crystal & space group & theory & remark & DOS within ~0.4 eV of E$_{F}$ [states/eV per atom] \\
\hline
La2TiIr4Ge3 & P-4m2 & r²SCAN+SOC & doubtful: the average over energy may be far from the value at the Fermi level itself, and can even change the other way & 0.606 \\